Computed values

Within PBEsol+DMFT at 600 K with a fixed double counting, PbNi4Sc (F-43m, no. 216) (double counting: fixed, kelvin: 600) is found to have a magnetic ions' share of the states at the poorer edge of the gap by DMFT, taken as 0 if there is no gap or a wide band sets it of 0.0 %. Fe8Si3O16 (Pm, no. 6) was studied in r²SCAN+U, where its formation energy equals -2.07 eV per atom. AlLi2B2F2 (R3m, no. 160) was studied in PBE, where its density equals 2.49 g/cm³, its energy above competing phases equals 281 meV/atom, its cohesive energy equals 4.50 eV/atom and its states at Fermi level equals 0.12 per eV per atom. MnCdO2 (I-42d, no. 122) (double counting: following, kelvin: 600) was studied in PBEsol+DMFT at 600 K, paramagnetic, where its paramagnet's gap by DMFT equals 1.1 eV, its paramagnet's largest lasting local moment along one axis by DMFT equals 4.8 μB and its largest instantaneous local moment along one axis by DMFT equals 4.83 μB.